Simulation summary

B2GP-PLYP-D3(BJ)//ωB97X-D3(BJ) gives F atom loss from gaseous ReO2F2 to form ReO2F (remark: not checked against measurements) a bond dissociation energy D_0 of 4.16 eV.
ωB97M-V//ωB97X-D3(BJ) gives Cl atom loss from gaseous Si(CF3)Cl3 to form Si(CF3)Cl2 (remark: not checked against measurements) a bond dissociation energy D_0 of 4.81 eV.
B2GP-PLYP-D3(BJ)//ωB97X-D3(BJ) predicts that the gas-phase dissociation SiF2(OH)2 → SiF2(OH) + OH (remark: not checked against measurements) has a bond dissociation energy D_0 of 5.87 eV.
PBE0-D3(BJ)//ωB97X-D3(BJ) gives the gas-phase dissociation InHMeCl → InHCl + CH3 (remark: not checked against measurements) a bond dissociation energy D_0 of 2.59 eV.
ωB97M-V//ωB97X-D3(BJ) predicts that the gas-phase dissociation SnH(OMe) → SnH + OCH3 (remark: not checked against measurements) has a bond dissociation energy D_0 of 3.21 eV.
CCSD(T)//ωB97X-D3(BJ) predicts that the gas-phase dissociation Co(NMe2) → Co + NMe2 (remark: not checked against measurements; a ground state's spin is unsure) has a bond dissociation energy D_0 of 2.62 eV.
ωB97M-V//ωB97X-D3(BJ) predicts that the gas-phase dissociation WF3Cl2 → WF2Cl2 + F (remark: not checked against measurements) has a bond dissociation energy D_0 of 4.76 eV.
B2GP-PLYP-D3(BJ)//ωB97X-D3(BJ) predicts that the gas-phase dissociation SnCp → Sn + Cp (remark: not checked against measurements; an atom's spin-orbit lowering may be too small) has a bond dissociation energy D_0 of 2.53 eV.
ωB97M-V//ωB97X-D3(BJ) gives Cl atom loss from gaseous SeCl4 to form SeCl3 (remark: not checked against measurements) a bond dissociation energy D_0 of 1.84 eV.
ωB97M-V//ωB97X-D3(BJ) gives the gas-phase dissociation TMCTS → C3H13O4Si4 (SMILES C[SiH]1O[SiH]O[SiH](C)O[SiH](C)O1) + CH3 (parent molecule: 2,4,6,8-tetramethylcyclotetrasiloxane) (remark: not checked against measurements) a bond dissociation energy D_0 of 4.14 eV.
PBE0-D3(BJ)//ωB97X-D3(BJ) predicts that the gas-phase dissociation InMe3(NHMe2) → InMe2(NHMe2) + CH3 (remark: not checked against measurements) has a bond dissociation energy D_0 of 2.74 eV.
CCSD(T)//ωB97X-D3(BJ) gives Br atom loss from gaseous RuO2Br2 to form RuO2Br (remark: not checked against measurements; some of this molecule's thresholds have a large triples correction) a bond dissociation energy D_0 of 1.91 eV.
r2SCAN-D4//ωB97X-D3(BJ) gives the reaction CF3OCF3(g) → CF3O(g) + CF3(g) (parent molecule: bis(trifluoromethyl) ether) (remark: not checked against measurements) a bond dissociation energy D_0 of 4.21 eV.
ωB97M-V//ωB97X-D3(BJ) predicts that Br atom loss from gaseous ZrClBr3 to form ZrClBr2 (remark: not checked against measurements) has a bond dissociation energy D_0 of 4.07 eV.
B2GP-PLYP-D3(BJ)//ωB97X-D3(BJ) predicts that the gas-phase dissociation SnH2 → SnH + H (remark: not checked against measurements) has a bond dissociation energy D_0 of 2.49 eV.
PBE0-D3(BJ)//ωB97X-D3(BJ) gives the gas-phase dissociation CH3CHFCH3 → iPr + F (parent molecule: 2-fluoropropane) (remark: not checked against measurements) a bond dissociation energy D_0 of 4.73 eV.
r2SCAN-D4//ωB97X-D3(BJ) gives the gas-phase dissociation BHMeCl → BHMe + Cl (remark: not checked against measurements) a bond dissociation energy D_0 of 5.24 eV.
ωB97M-V//ωB97X-D3(BJ) gives the gas-phase dissociation AsCl2(NEt2) → AsCl2 + NEt2 (remark: not checked against measurements) a bond dissociation energy D_0 of 2.52 eV.
CCSD(T)//ωB97X-D3(BJ) predicts that the reaction GaCl(NH3)(g) → GaCl(g) + NH3(g) (remark: not checked against measurements) has a bond dissociation energy D_0 of 0.36 eV.
r2SCAN-D4//ωB97X-D3(BJ) gives the reaction Co(CO)2(NO)(OH2)(g) → Co(CO)2(NO)(g) + H2O(g) (remark: not checked against measurements) a bond dissociation energy D_0 of 0.61 eV.
B2GP-PLYP-D3(BJ)//ωB97X-D3(BJ) gives the gas-phase dissociation LuI → Lu + I (remark: not checked against measurements; includes a large, rough spin-orbit shift; an atom's spin-orbit lowering may be too small) a bond dissociation energy D_0 of 4.22 eV.
ωB97M-V//ωB97X-D3(BJ) gives the gas-phase dissociation InMe2Et → InMe2 + C2H5 (remark: not checked against measurements) a bond dissociation energy D_0 of 2.49 eV.
B2GP-PLYP-D3(BJ)//ωB97X-D3(BJ) predicts that the gas-phase dissociation Rh(EtCp)(C2H4)2 → Rh(EtCp)(C2H4) + C2H4 (remark: not checked against measurements) has a bond dissociation energy D_0 of 1.83 eV.
r2SCAN-D4//ωB97X-D3(BJ) gives the gas-phase dissociation AlMe(OiPr) → Al(OiPr) + CH3 (remark: not checked against measurements) a bond dissociation energy D_0 of 1.48 eV.